DFT results

With MACE-MPA-0 (machine-learned potential), we obtain for BaCaAg₂Sn₂ (Imm2) a ΔH_f of -0.52 eV atom⁻¹. With HSE06 hybrid DFT, we obtain for AlB₄As₅ (R3m) a ΔH_f of -0.07 eV atom⁻¹.